formula & space group & method & signed spin polarisation of the current (majority +, minority −) [%] & lowest intraband plasma frequency over all polarization directions [eV] & maximum plasma frequency over all directions [eV] & bulk resistivity times mean free path, ρ0λ [10⁻¹⁶ Ω m²] & ρλ along the best axis [10⁻¹⁶ Ω m²] & square root of the Fermi-surface average of v_F² [10⁵ m/s] \\
\hline
LiNdTe5Se & Pmmn & r2SCAN & 0.00 & 0.09 & 8.91 & 14.8 & 9.5 & 14.28 \\